DFT results

Si2Cl6 on clean C54-TiSi2(001), undissociated, 0.64 molecules/nm² by r2SCAN+rVV10 (remark: partly dissociated, with a bond stretched by over 18%; the thin slab distorts; the surface is metastable, as it has a lower form; at best metastable, as a reacted form is lower in r2SCAN+rVV10; a bond of the surface opens) -> shortest Cl(adsorbate)-Ti(surface) bond length 2.41 Å, minimum Si–Si bond length, adsorbate to surface 2.39 Å, largest Si-Cl bond length change upon adsorption 0.420 Å, largest-magnitude change in Si-Si bond length on adsorption (signed) 0.117 Å
SiCl2I2* on Si-terminated TiSi(210) (cell axes b < c < a) by rev-vdW-DF2 (remark: an adsorbate has partly split; some starts fell apart, so it may be short-lived) -> shortest adsorbate-to-substrate Cl–Ti bond distance 2.53 Å, shortest bond between an Si atom of the adsorbate and an Si atom of the surface 2.43 Å, shortest adsorbate-to-substrate I–Ti bond distance 2.89 Å, shortest adsorbate-to-substrate I–Si bond distance 3.13 Å, longest chlorine-silicon bond length in the adsorbate 2.24 Å, longest silicon-iodine bond length in the adsorbate 3.09 Å
SiCl2 on unpassivated TiN(100), undissociated, 0.86 molecules/nm² by r2SCAN+rVV10 -> shortest Cl(adsorbate)-Ti(surface) bond length 2.78 Å, shortest Si(adsorbate)-Ti(surface) bond length 2.48 Å, shortest Si(adsorbate)-N(surface) bond length 1.80 Å, largest Si-Cl bond length change upon adsorption 0.092 Å
AlMe2Cl adsorbed on fluorinated anatase TiO2(101), with 5.2 terminal F and 5.2 bridging F per nm², coverage 0.86 per nm², intact by r2SCAN+rVV10 (remark: a bond of the surface opens) -> shortest Cl(adsorbate)-Ti(surface) bond length 2.37 Å, shortest Al(adsorbate)-F(surface) bond length 1.77 Å, largest Al-Cl bond length change upon adsorption 0.274 Å
CH3Cl on Si/Ti-terminated Ti5Si3(0001) by rev-vdW-DF2 (remark: the program warned about an electronic state; some starts fell apart, so it may be short-lived) -> shortest adsorbate-to-substrate Cl–Ti bond distance 2.54 Å, adsorbate C–H bond length 1.09 Å, adsorbate C–Cl bond length 1.82 Å
HCl on clean Ti(0001), coverage 0.84 per nm², reacted: split into Cl (on Ti) and H (on Ti), 1 Cl-H bond opened by RPBE (remark: the slab's magnetism is unchecked) -> shortest Cl(adsorbate)-Ti(surface) bond length 2.54 Å